a near-interface Si dangling bond (two C and one O back-bonds) at SiO2/3C-SiC(001) (0.8 Å into the 3C-SiC from interface 1, total charge 0, reaction: Si• + H2O → Si-OH + H) was studied in RPBE + transition-state theory with a kT/h prefactor (remark: one path at one site in one model; the bonds that change differ from those named; a higher saddle may be missing; more than one step, with one saddle converged; not checked against measurements), where its log10 of the zero-point-corrected forward rate per second (at 125 °C) equals -16.4 and its log10 of the zero-point-corrected forward rate per second (at 400 °C) equals -4.2. Within HSE06 + transition-state theory with a kT/h prefactor, oxygen vacancy (V_O) close to the interface between amorphous HfO2 and amorphous SiO2 (model 2) (1.2 Å into the amorphous SiO2 from interface 1, total charge 0, reaction: Si-Si + H2 → Si-H + H-Si) (remark: one path at one site in one model; an end point may not be fully relaxed; may include a change elsewhere in the stack; not checked against measurements) is found to have a log10 of the zero-point-corrected forward rate per second (at 125 °C) of -19.9 and a log10 of the zero-point-corrected forward rate per second (at 400 °C) of -6.3. Within HISS + transition-state theory with a kT/h prefactor, oxygen vacancy near the SiO2/Si(110) interface (2.6 Å into the amorphous SiO2 from interface 1, total charge 0, reaction: Si-Si + a free H atom → Si• + H-Si, or a bridge of H) (remark: one path at one site in one model; not checked against measurements) is found to have a log10 of the zero-point-corrected forward rate per second (at 125 °C) of -11.3, a log10 of the zero-point-corrected forward rate per second (at 400 °C) of -1.2, a log10 of the zero-point-corrected reverse rate per second (at 125 °C) of -24.3 and a log10 of the zero-point-corrected reverse rate per second (at 400 °C) of -8.9.